{"compound": "Zn substituting for Ru at the Σ3 (111)[1-10] symmetric tilt grain boundary in RuAl with the CsCl structure", "system": "one solute per 0.62 nm² of boundary area", "method": "r2SCAN", "remark": "not checked against measurements; a lower, rearranged form isn't counted; the fracture surfaces are metastable", "Rice-Wang ΔW_sep per solute, most favorable free-surface site on either side of the fracture (< 0 embrittling) [eV]": -1.64, "segregation-induced change in ideal work of fracture per unit area, solute at its most stable site on either fracture surface [J/m²]": -0.43, "energy to transfer the solute from a substitutional site in bulk RuAl to its most stable site on either fracture surface [eV]": -1.72}
{"compound": "Si", "system": "(Bi_Si + N_i) complex, charge +1, spin 1/2, about Cs symmetry, nucleus: Bi with 4 Si at 2.64 to 2.77 Å, part of the defect, 3.38 Å from the atom with the most spin", "method": "PBEsol on HSE06 geometries", "remark": "sensitive to the k-mesh", "N↑ − N↓ in the atom's Voronoi cell [electrons]": 0.051}
{"compound": "Cu", "space_group": "Fm-3m", "system": "randomly placed Cl atoms on Cu sites, 12.0 per 100 lattice sites", "method": "r2SCAN on PBEsol geometries", "remark": "the lattice partly rebuilt itself on relaxing; a cell changed shape, which a film might not allow", "N(EF) [states/(eV atom)]": 0.25}
{"compound": "Cl2 adsorbed on amine-functionalized monoclinic HfO2(001) with bridging NH2 and bridging OH at 3.8 and 3.8 per nm², respectively", "system": "coverage 0.95 per nm², reacted: split into Cl (on Hf) and Cl (on N), 1 Cl-Cl bond opened", "method": "HSE06-D3//r2SCAN+rVV10", "remark": "not checked against measurements; the surface is metastable, as it has a lower form; other products may be lower", "E_ads for reactive adsorption from the gas phase (negative if exothermic) [eV]": -1.54}
{"compound": "amorphous ternary oxide containing gallium and zinc in a mole ratio of 5 to 1", "system": "Ga atom (bonded to 4 O; 2.41 Å from the defect) at interstitial H (charge +1; as a hydroxyl; nearest metals Ga at 2.4 Å, Ga at 2.5 Å, Ga at 2.9 Å, Ga at 3.1 Å and Zn at 3.3 Å)", "method": "r2SCAN", "remark": "not checked against measurements; a learned potential made the glass; without the cell's charged background, about 0.2 eV higher per unit of positive charge; with the core hole its sign may differ", "Ga 1s BE shift (initial state only) vs. mean Ga BE of the defect-free film [eV]": 0.55, "defect-induced initial-state shift in the Ga 1s binding energy of the same atom [eV]": 0.29}
{"compound": "Al(CH3)2 adsorbed on Al/Rh-terminated RhAl(110) precovered with 15.8 Rh per nm²", "system": "1.01 nm² cell", "method": "r2SCAN+rVV10//rev-vdW-DF2", "remark": "the same calculation in rev-vdW-DF2 missed its lab check on clean surfaces; an adsorbed state may be short-lived", "formation energy relative to Al(s), CH4(g) and H2(g) [eV]": -0.73, "E_ads − E_ads(clean surface), positive if weaker [eV]": -0.51}
{"compound": "sapphire (Al2O3)", "system": "Pt_Al, overall spin moment 0 μB when the defect charge is +1, 1 μB when it is 0", "method": "HSE06", "remark": "such values missed their lab check", "emission linewidth at 0 K for electron capture by the +1 charge state [eV]": 0.84, "free-to-bound emission linewidth at 0 K (hole capture in charge state 0) [eV]": 0.77}
{"compound": "vitreous As2Se3", "system": "reaction Se-Se + HCl → Se-Cl + H-Se of one molecule with one Se-Se bond, at one typical 2.33 Å bond, attacked Se bonded to 1 Se and 1 As, leaving Se bonded to 1 Se and 1 As at 108° to the bond", "method": "r2SCAN+rVV10", "remark": "not checked against measurements; a learned potential made the glass", "energy of the pre-reaction complex relative to the gas-phase molecule and the bare glass [eV]": -0.30}
{"compound": "cubic W", "space_group": "Im-3m, no. 229", "system": "randomly distributed Ta_W substitutional defects, concentration of 6.0 per 100 host sites", "method": "LDA on PBEsol geometries", "N(EF) [states/(eV atom)]": 0.42}
{"compound": "the aqueous cleavage of the Si-N bond of Si(CH3)3-NHSiH3 (a cluster model of SiCN) by water (helped by NH3)", "system": "3 further explicit waters, etchant at 1 mol/L, associative path", "method": "ωB97M-V/C-PCM//B3LYP-D4", "remark": "this method missed its lab check; the change with temperature is unreliable; ωB97M-V's Si-N barriers are far below those from measured etch rates", "log10 of the Eyring rate constant per bond (s⁻¹) at 80 °C and 1 M etchant": -7.6}
{"compound": "rutile MgF2", "space_group": "P42/mnm, no. 136", "system": "Fe_i", "method": "r2SCAN with HSE06 band edges", "remark": "a lower state may be missing; an unsure finite-size correction; such peaks were too low in GaN", "luminescence band maximum for radiative capture of a hole by the defect with charge +1 [eV]": 3.78}
{"compound": "amorphous ternary oxide containing indium and zinc in a mole ratio of 2 to 1", "system": "O atom (bonded to 4 Zn; 3.02 Å from the defect) at two interstitial H from a split H2 (charge 0; as one H on metal and a hydroxyl; the metals nearest to either H are Zn at 1.6 Å, Zn at 1.7 Å, In at 2.6 Å, Zn at 2.6 Å and In at 2.6 Å)", "method": "r2SCAN", "remark": "not checked against measurements; a learned potential made the glass; with the core hole its sign may differ", "O 1s BE shift (initial state only) vs. mean O BE of the defect-free film [eV]": 0.17, "defect-induced initial-state shift in the O 1s binding energy of the same atom [eV]": -0.24}
{"compound": "amorphous In-Ga oxide (In:Ga = 1:2)", "system": "O atom (bonded to 3 In at 2.05 to 2.09 Å), defect-free, quenched sample 8", "method": "LAK on r2SCAN geometries", "remark": "such values missed their lab check; a learned potential made the glass", "¹⁷O QCC (C_Q) [MHz]": 4.90}
{"compound": "initially bare GaAs(110), after adsorbing 5.9 F per nm²", "system": "removal of one surface atom as GaF(g), 1.35 nm² cell", "method": "RPBE//r2SCAN+rVV10", "remark": "not checked against measurements; a rebuilt layer, which a real surface needn't reach; an upper bound", "lowest-energy removal cost among the sites examined, any ligands taken off the surface [eV]": 1.40}
{"compound": "amorphous SiO2 on amorphous InGaZnO4 (model 2)", "system": "Ga atom (bonded to 5 O at 1.85 to 2.13 Å; 2.7 Å from the defect's centre; 4.3 Å into the amorphous InGaZnO4 from the interface) at an O vacancy with added F (charge +1; 1.9 Å into the amorphous InGaZnO4 from the interface) in a stack", "method": "r2SCAN ΔSCF on HSE06 geometries", "remark": "atoms' shifts narrowly missed their lab check; one small model of the interface", "core-level shift (CLS) of Ga 2p from its mean binding energy inside the pristine (defect-free) amorphous InGaZnO4 [eV]": 0.73}
{"compound": "single osmium adatom on a bare AlN(10-10) surface", "method": "PBEsol", "remark": "the same calculation in r2SCAN+rVV10 missed its lab check on metal adatoms; functionals disagree on its spin", "Ead, free-atom reference (negative for exothermic adsorption) [eV]": -4.330}
{"compound": "bilayer of SnSSe (S-Sn-Se from the bottom) sliding from AbC AbC to AbC BcA stacking", "system": "stacking order: bottom → top, anions: uppercase", "method": "LDA", "remark": "not checked against measurements; the LDA lacks long-range dispersion", "layer–layer binding energy Eb in the AbC AbC stacking [meV/Å^2]": 12.44}
{"compound": "beta-Ga2O3", "system": "(Fe_Ga + Zn_Ga) complex, charge 0, spin 2, on the Ga site with 4 O at a mean 1.84 Å and the Ga site with 6 O at a mean 2.00 Å, about C1 symmetry, nucleus: Ga with 6 O at 1.92 to 2.06 Å, 3.07 Å from the atom with the most spin", "method": "HSE06", "remark": "the isotropic part lacks core polarization", "⁶⁹Ga isotropic hyperfine coupling [MHz]": 10.2, "anisotropic part (A∥ − a_iso)/2 of the ⁶⁹Ga hyperfine interaction [MHz]": 1.13}
{"compound": "gas-phase formation of Ga(C2H5)2Br and C2H6 from Ga(C2H5)3 and HBr by protonolysis", "method": "PW6B95-D3(BJ)//ωB97X-D3(BJ)", "heat of reaction ΔH at 298 K [kJ/mol]": -177.5}
{"compound": "hydroxylated wurtzite ZnO(0001), with 5.6 bridging OH per nm²", "system": "C atom (bonded to 3 H and N; one of 2 alike) of intact adsorbed HNMe2, coverage 0.92 per nm²", "method": "HSE06 ΔSCF on r2SCAN+rVV10 geometries", "remark": "the slab has an unscreened polarization field; the slab's own field lowers the top's lines by roughly 0.2 eV against the substrate's; a bond of the surface opens", "EB(C 1s) (adsorbate-free surface E_vac = 0, calibrated to one experimental line) [eV]": 289.86}
{"compound": "GaN", "system": "Mo_i, charge +1, spin 1/2, about C3v symmetry, nucleus: Ga with 4 N at 1.93 to 1.95 Å, 3.78 Å from the atom with the most spin, mean of 3 alike", "method": "DD-PBE0 on HSE06 geometries", "remark": "the isotropic part lacks core polarization", "⁶⁹Ga isotropic hyperfine coupling [MHz]": 27.4, "anisotropic part (A∥ − a_iso)/2 of the ⁶⁹Ga hyperfine interaction [MHz]": 1.84}
{"compound": "CdTe", "system": "Os_Cd, overall spin moment 1 μB when the defect charge is +1, 2 μB when it is 0", "method": "HISS + one-dimensional multiphonon theory with HSE06 coupling", "remark": "the spin is unsure; from an extrapolated curve; other routes probably dominate; such values missed their lab check badly, and real capture can be far faster", "electron-capture cross section of the +1 charge state at 300 K, direct multiphonon process [cm²]": 3.2e-21, "direct nonradiative multiphonon hole capture cross section at T = 300 K, initial charge state 0 [cm²]": 2e-20}
{"compound": "Si4O5N2 on Si(001)", "system": "Si dangling bond (backed by three Si, a model of the Pb1 centre) with Sb in place of the Si near the interface, 1.1 Å into the Si from interface 2", "method": "HSE06", "remark": "one site in one model; shallow levels aren't counted", "most stable charge state over the full Si bandgap [e]": 0.00}
{"compound": "nitrogen substituting for oxygen in amorphous gallium zinc oxide with Ga:Zn = 1:1", "system": "O site, first coordination shell in the undefected structure: 2 Ga (1.85, 1.89 Å) + 1 Zn (1.97 Å)", "method": "HSE06", "remark": "a learned potential made the glass; not checked against measurements, and a related check on crystals missed; one site in one model; includes a lasting rearrangement of the glass", "reaction energy Er for occupying the vacant O site from ½N2 (charge state going from 0 to -1, electron chemical potential at the CBM, negative if downhill) [eV]": -0.94, "reaction energy Er for occupying the vacant O site from ½N2 (charge state going from +2 to -1, electron chemical potential at the CBM, negative if downhill) [eV]": -1.33}
{"compound": "amorphous InGaZnO4 with a surface OH density of 6.9 nm⁻²", "system": "band of the symmetric Zr-O stretch of OH bonded to In and Zr (one mode per cell) at the reacting site after the step O-ZrCl3* + H2O → O-ZrCl2(OH)* + HCl (earlier: ZrCl4 binds at O-H and loses Cl as HCl), supercell cross-section 1.2 nm²", "method": "rev-vdW-DF2", "remark": "one small patch, and a learned potential made the glass; other bonds also changed, which the equation doesn't show; the product may have lower forms", "mean bond distance of the stretching bonds [Å]": 2.087}
{"compound": "an As vacancy near the interface of HfO2 on GaAs(110)", "system": "7.1 Å into the GaAs from interface 1, the upper (110) face of GaAs against HfO2, at a site bonded to 4 Ga", "method": "HISS", "remark": "one site in one model; the defect moves or rebonds away from this site; the same calculation in HSE06 missed its lab check", "Hubbard U of the defect level, U_eff, with q = -1 as the middle charge state [eV]": 0.58, "Hubbard U of the defect level, U_eff, with q = -2 as the middle charge state [eV]": -0.72}
{"compound": "wurtzite Al0.67Sc0.33N(0001) capacitor with short-circuited Pt(111) electrodes", "system": "8 cation planes thick, ordered alloy with zigzag chains of the rarer cation, fcc Pt strained to fit the film, abrupt single-domain model, with Hf in place of all the outermost cations at its top interface, polarized toward the top interface", "method": "LDA on r2SCAN+rVV10 geometries", "remark": "not checked against measurements", "electric field across the film thickness (negative when opposing the polarisation) [MV/cm]": -3.1}
{"compound": "cubic AlCo", "space_group": "Pm-3m, no. 221", "system": "[111] compression with full transverse and shear relaxation", "method": "PBEsol", "compressive load per unit instantaneous area at 12% axial shortening [GPa]": 75.7, "compressive load per unit instantaneous area at 14% axial shortening [GPa]": 96.6, "compressive load per unit instantaneous area at 16% axial shortening [GPa]": 120.5}
{"compound": "amorphous ternary oxide containing gallium and zinc in a mole ratio of 1 to 2", "system": "O atom (bonded to 1 Ga and 2 Zn; 2.95 Å from the defect) at an O vacancy holding two H (charge +2; as one H on metal and a hydroxyl; the missing O was bonded to 1 Ga and 3 Zn; nearest metals Ga at 1.7 Å, Zn at 2.1 Å, Zn at 2.3 Å, Zn at 2.9 Å and Ga at 3.4 Å)", "method": "HSE06 on r2SCAN geometries", "remark": "such values missed their lab check; a learned potential made the glass", "¹⁷O QCC (C_Q) [MHz]": 6.00}
{"compound": "thermal ALD of TiN on N/Ti-terminated TiN(100) from Ti(N(CH3)2)3Cp, then NH3", "system": "doses: 10 Pa for 2 s then 100 Pa for 10 s, with 5 s purges", "method": "a mean-field microkinetic model on r2SCAN+rVV10//rev-vdW-DF2 (worse than guessing on published processes)", "remark": "this model missed its lab check; the model lacks some of a nitride's states, so a lack of growth may be false; growth from the precursor alone may be false; the model has no sink for the precursor's carbon, so any that stays limits growth; no growth of TiN, with solid C favoured; that may be false, as this functional puts deposition too far uphill", "net growth per cycle (GPC) of N at 300 °C [atoms/nm²]": 0.023, "net growth per cycle (GPC) of Ti at 300 °C [atoms/nm²]": 0.023}
{"compound": "metal-ferroelectric-metal stack of (111)-oriented Pca2_1 Hf0.5Zr0.5O2 and Ir(111) electrodes at zero bias", "system": "6 cation planes thick, ordered alloy, fcc Ir strained to fit the film, abrupt single-domain model, polarization counted from cubic fluorite, with 1 O removed for each outermost cation at its top interface, polarized away from the top interface", "method": "LDA on r2SCAN+rVV10 geometries", "remark": "not checked against measurements", "change in conduction band offset at the top electrode relative to the stoichiometric interface [eV]": -0.44}
{"compound": "Sc(Me-amd)3 adsorbed on Al/Sc-terminated Al3Sc(111) precovered with 2.0 Me-amd per nm²", "system": "2.03 nm² cell, Me-amd: N,N'-dimethylacetamidinate", "method": "RPBE//rev-vdW-DF2", "remark": "the same calculation in rev-vdW-DF2 missed its lab check on clean surfaces", "ΔE_ads (negative for stable adsorption) [eV]": 0.53}